Computed values

ScHfNiIr [F-43m]; DFT (r2SCAN); d ln μ/d ln V of the magnetic moment μ 7.16; bulk modulus 164 GPa
SrLaAg3 [Cmcm]; DFT (r2SCAN); d ln μ/d ln V of the magnetic moment μ -0.23; bulk modulus 42.8 GPa